Simulation summary

We ran RPBE on rescaled rev-vdW-DF2 geometries on a layer of atomic O on the N-terminated ε-TaN(10-11) surface (4.8 O atoms/nm²) (remark: the same calculation in rev-vdW-DF2 missed its lab check on pure metals) and found that its layer adsorption energy per O atom, referenced to H2O(g) minus H2(g), exothermic negative is -1.59 eV.